DFT results

Q: What does HSE06 hybrid DFT give for Ca6S5Te [C2/m]?
A: The ΔEf is -2.2 eV per atom.

Q: What does r²SCAN+SOC give for Y3AuZn2 [P-3m1]?
A: The ΔEf is -0.6 eV per atom.

Task: estimate the AM05 result for SrBa2Zn2Ga2 [R-3m] (remark: doubtful: it includes the strain energy of another functional's geometry).
Answer: ΔEf -0.3 eV per atom

Q: What does TM give for LaSc2In3Te6 [Cm] (remark: doubtful: it includes the strain energy of another functional's geometry)?
A: The ΔEf is -0.9 eV per atom.